{"compound": "3C-GaP", "system": "Au dopant on a Ga site (AuGa), charge -1, spin 1/2, about Cs symmetry, nucleus: P with 3 Ga at 2.31 to 2.35 Å and 1 Au at 2.40 Å, 3.85 Å from the atom with the most spin, mean of 2 alike", "method": "r2SCAN on HSE06 geometries", "remark": "the isotropic part lacks core polarization", "isotropic component of the phosphorus-31 hyperfine tensor [MHz]": 62.0, "³¹P dipolar HFC A_dip (A∥ = A_iso + 2A_dip) [MHz]": 28.7}
{"compound": "zincblende InP", "system": "H interstitial defect adjacent to an O dopant on a P site (H_{i}–O_{P}), charge +1, spin 1/2, about C3v symmetry, nucleus: P with 4 In at 2.54 to 2.56 Å, 3.98 Å from the atom with the most spin, mean of 3 alike", "method": "DD-PBE0 on HSE06 geometries", "remark": "this charge is never the stable one; the isotropic part lacks core polarization", "isotropic component of the phosphorus-31 hyperfine tensor [MHz]": 52.7, "³¹P dipolar HFC A_dip (A∥ = A_iso + 2A_dip) [MHz]": 17.7}